Calculated properties

Formula & Space group & System & Method & Result \\
\hline
Al$_{2}$ScGaO$_{6}$ & No. 146 & -0.75% biaxial strain in the (0001) plane & DFT-PBEsol & atomic volume 9.5 Å³/atom \\
MoWN$_{2}$Br$_{2}$ & No. 187 & - & PBE+D3(BJ) & E$_{f}$ 0.23 eV per atom \\
Ge$_{2}$BiInS$_{5}$ & No. 156 & - & r2SCAN+rVV10 & C$_{44}$ 16.31 GPa; Poisson's ratio (Hill) 0.319 \\
TaNbCr4 & F-43m & +2% biaxial strain in the (001) plane & DFT-PBEsol & density of states N(E) averaged over approximately E$_{F}$ ± 0.2 eV 1.006 states/eV per atom; ΔE vs. the undeformed cell 8.711 meV per atom; average in-plane stress (tensile positive) 5.058 GPa \\